{"formula": "ordered VTa₀.₅Nb₀.₅O₄", "sg": "Immm, #71", "case": "spin-polarized, FM", "xc": "PBE", "formation energy [eV per atom]": -2.5}